When the (110) face of TiSnS<sub>4</sub> (space group Imma) (thickness t = 10.2 Å) is calculated with DFT (PBE), the surface energy γ is 0.2 J m⁻².

When the (10-10) face of Be<sub>2</sub>Cr (space group P6<sub>3</sub>/mmc) (thickness t = 10.9 Å) is calculated with vdW-DF-cx (remark: doubtful: it includes the strain energy of another functional's geometry), the surface energy γ is 4.1 J m⁻².

When the (11-20) face of RuPdSi<sub>4</sub> (space group R-3m) (thickness t = 6.0 Å) is calculated with DFT (PBE) (remark: doubtful: it includes the strain energy of another functional's geometry), the surface energy γ is 1.2 J m⁻².

We ran CHGNet 0.3.0 (machine-learned potential) on the (001) surface of HfOS (space group P213) (8.4 Å film) and found that its surface energy γ is 0.8 J m⁻².

We ran PET-OMat-S (machine-learned potential) on the (100) surface of orthorhombic MgSiN2 (space group Pna21) (5.3 Å film) and found that its surface energy γ is 1.7 J m⁻².

When the (010) face of Y<sub>2</sub>HfSiO<sub>7</sub> (space group Cm) (thickness t = 4.6 Å) is calculated with DFT (PBEsol), the surface energy γ is 1.3 J m⁻².

We ran PBEsol+D3(BJ) on the (10-10) face of wurtzite zinc monoselenide (space group P6<sub>3</sub>mc) (thickness t = 13.8 Å) (remark: doubtful: it includes the strain energy of another functional's geometry) and found that its surface energy γ is 0.6 J m⁻². Experiment gives ZnSe (F-43m) a surface energy of 0.6 J/m² ((110) face, fracture energy, fracture experiments).

We ran DFT (PBEsol) on the (11-20) face of Mg<sub>3</sub>HgSTe<sub>3</sub> (space group P3m1) (thickness t = 4.5 Å) and found that its surface energy γ is 0.3 J m⁻².